First-principles data

Sr2ThS4 (I-42d) / r²SCAN+rVV10 / modulus of rigidity (G) 37.8 GPa / Young's modulus E 95.9 GPa
manganese thiogallate (Pna21, No. 33) / r²SCAN / modulus of rigidity (G) 24 GPa / Young's modulus E 61 GPa
CrGe2 (P6222, No. 180), spin polarization neglected / r²SCAN / modulus of rigidity (G) 112 GPa / Young's modulus E 272 GPa
Fe3O2F5 (P21/c) / r²SCAN+U / modulus of rigidity (G) 41 GPa / Young's modulus E 108 GPa
Li2InBi (Fm-3m, No. 225) / r²SCAN+rVV10 / modulus of rigidity (G) 24 GPa / Young's modulus E 58 GPa
Sr3Ca5Mn8O24 (Pm, No. 6) / r²SCAN / modulus of rigidity (G) 108 GPa / Young's modulus E 273 GPa
3R-cuprous chromite / r²SCAN+U / modulus of rigidity (G) 57 GPa / Young's modulus E 155 GPa
WRe3C4 (P-6m2, No. 187) / r²SCAN / modulus of rigidity (G) 299 GPa / Young's modulus E 725 GPa
NiPdGe (Pnma) / r²SCAN / modulus of rigidity (G) 49 GPa / Young's modulus E 135 GPa
Mn2NbSi (Fm-3m) / r²SCAN+rVV10 / modulus of rigidity (G) 124 GPa / Young's modulus E 320 GPa
VRu3Rh2Ir2 (Fmmm) / r²SCAN / modulus of rigidity (G) 204 GPa / Young's modulus E 505 GPa
Ti5W (Cmmm, No. 65) / r²SCAN / modulus of rigidity (G) 23 GPa / Young's modulus E 66 GPa
NbMn6Al6Si8 (I4mm, No. 107) / r²SCAN / modulus of rigidity (G) 129 GPa / Young's modulus E 312 GPa
BaAl2Sb2O7 (R32, No. 155) / r²SCAN / modulus of rigidity (G) 25 GPa / Young's modulus E 65 GPa
pyrochlore Mn2Sc2O7 / r²SCAN / modulus of rigidity (G) 132 GPa / Young's modulus E 333 GPa
LiYZn2S4 (P-3m1) / r²SCAN+rVV10 / modulus of rigidity (G) 27 GPa / Young's modulus E 71 GPa
Cr3Co27Pt10 (P-6m2, No. 187) / r²SCAN / modulus of rigidity (G) 94 GPa / Young's modulus E 245 GPa
Hf3VRu8Ge4 (Pm-3m, No. 221) / PBEsol / modulus of rigidity (G) 112 GPa / Young's modulus E 291 GPa
LaCoAl4 (Pmma, No. 51) / r²SCAN / modulus of rigidity (G) 66 GPa / Young's modulus E 158 GPa
MgFe7V4O16 (P2/m, No. 10) / r²SCAN / modulus of rigidity (G) 72 GPa / Young's modulus E 192 GPa
TiV2Mn4Ga (I4/mmm) / r²SCAN / modulus of rigidity (G) 89 GPa / Young's modulus E 206 GPa
Mg2Fe5Cu2CdAl6 (P4/mmm, No. 123) / r²SCAN+rVV10 / modulus of rigidity (G) 59 GPa / Young's modulus E 144 GPa
MgZnS2 (I-42d, No. 122) / r²SCAN / modulus of rigidity (G) 27 GPa / Young's modulus E 71 GPa
Ca5(BO3)3F (Cm, No. 8) / r²SCAN / modulus of rigidity (G) 37 GPa / Young's modulus E 97 GPa
LiBC (F-43m) / r²SCAN / modulus of rigidity (G) 138 GPa / Young's modulus E 341 GPa
HfNbMn4 (P63mc) / PBEsol / modulus of rigidity (G) 69 GPa / Young's modulus E 187 GPa
Ti2NbCr3Si3 (Amm2) / r²SCAN / modulus of rigidity (G) 107 GPa / Young's modulus E 259 GPa
cubic lithium sulphide / r²SCAN / modulus of rigidity (G) 35 GPa / Young's modulus E 83 GPa
Fe6H (C2/m, No. 12) / r²SCAN / modulus of rigidity (G) 60 GPa / Young's modulus E 161 GPa
CuCo2Se2 (P-4m2, No. 115) / r²SCAN / modulus of rigidity (G) 21 GPa / Young's modulus E 57 GPa
CsFeTe2 (I-4m2, No. 119) / r²SCAN+rVV10 / modulus of rigidity (G) 16 GPa / Young's modulus E 39 GPa
VAsO4 (P21/c, No. 14) / r²SCAN+U / modulus of rigidity (G) 37 GPa / Young's modulus E 96 GPa